Computed values

an independent-particle absorption spectrum with spin-orbit coupling (r2SCAN, with G0W0's shift) predicts that Ga₃InN₄ in P6₃mc (gap: G0W0, wavelength: 589, thickness: 500) has a computed absorption onset relative to the band gap with spin–orbit coupling of 0.02 eV, an index of refraction at λ = 589 nm with spin–orbit interaction of 2.43 and a birefringence Δn at 589 nm including spin-orbit coupling of 0.016.